With r2SCAN ΔSCF, we obtain for a C–vacancy defect pair (C_N–v_N) in cubic BN (charge +2, atom: N with 4 B at 1.47 to 1.64 Å, 2.5 Å from the defect) (remark: such values missed their lab check) a N 1s core-level shift relative to the perfect crystal of 1.68 eV, a N 1s BE shift due to initial-state effects, relative to the perfect lattice of 1.76 eV and a core-hole screening component of the nitrogen 1s XPS chemical shift vs. the defect-free crystal of -0.08 eV.